DFT results

Crystal; Symmetry; System; Theory; Result
PdNa2Se2; Cmc21; Cl replacing Se (Cl_Se) (site 2 of 2), doped with 12.5% chlorine; DFT-LDA; calculated gap between filled and empty levels 0.000 eV
CuSc2Ge2; C2/m; -; HSE06 hybrid DFT; density of states within about 0.4 eV of the Fermi level 0.435 states/eV per atom